DFT results

Within GGA-PBE, beta-Sn in I41/amd (+4.5% biaxial strain in the (001) plane, other dimensions held) is found to have an electronic DOS in a window of about ±0.2 eV centered on the Fermi energy of 0.570 states/eV per atom, a mean magnitude of the group velocity on the Fermi surface of 11.67 10⁵ m/s, a strain energy E_s of 35.05 meV/atom, an average in-plane stress (tensile positive) of 3.905 GPa, a direction-averaged Drude plasma frequency of 8.636 eV and an ω_p (basal plane) of 9.010 eV.

Within PET-OMAD-S (machine-learned potential), cubic GaSb is found to have a polycrystalline longitudinal sound velocity of 3.851 km/s, a S-wave velocity of the polycrystalline material of 2.161 km/s and a θ_D from the mean sound velocity of 234.4 K. In the lab, it shows a longitudinal speed of sound of 4.3 km/s, a transverse speed of sound of 2.52 km/s and a Debye temperature of 265 K.

Heusler LuPd₂Pb was studied in GGA-PBEsol (remark: without LO-TO splitting), where its highest Γ-point phonon frequency equals 123 1/cm.

Within r²SCAN, ordered Sc₀.₅In₀.₅N in P4/mmm (1 + 1 superlattice) is found to have a bulk elastic modulus of 198 GPa.

Within GGA-PBE, the calcium copper phosphide CaCuP in P6₃/mmc (remark: doubtful) is found to have an electronic DOS in a window of about ±0.2 eV centered on the Fermi energy of 0.097 states/eV per atom.

SrZn₅ intermetallic in P6/mmm was studied in PET-OMAD-S (machine-learned potential), where its bulk elastic modulus equals 63 GPa.

Within LDA, cubic GaP is found to have a computed E_g (direct) of 1.663 eV. Experiment gives it a smallest direct gap of 2.77 eV (298 K, spectroscopic ellipsometry).

ordered Ge₀.₅Si₀.₅C in P-4m2 (+2% biaxial strain in the (100) plane) was studied in GGA-PBEsol, where its c lattice constant equals 4.541 Å, its calculated density equals 4.518 g/cc, its mean distance to the closest neighbouring atom equals 1.930 Å, its smallest first-neighbour distance of germanium equals 1.979 Å, its first-shell Ge bond distance (max.) equals 1.998 Å and its relative change in the (100) interplanar spacing equals -0.594 %.

the indium aluminum nitride In₂AlN₃ in P-3m1 (+1.2% uniaxial strain along [0001]) was studied in GGA-PBEsol, where its bulk elastic modulus equals 194 GPa.

Within r²SCAN, the zirconium titanium tantalum nitride ZrTi₂TaN₄ in P4mm is found to have a bulk elastic modulus of 288 GPa.

Within SCAN, Heusler LiPd2Ge in Fm-3m is found to have an electronic DOS in a window of about ±0.2 eV centered on the Fermi energy of 0.425 states/eV per atom and a mean magnitude of the group velocity on the Fermi surface of 7.603 10⁵ m/s.

Within r²SCAN, the yttrium platinum arsenide YPtAs in F-43m is found to have a formation enthalpy of -1.28 eV per atom.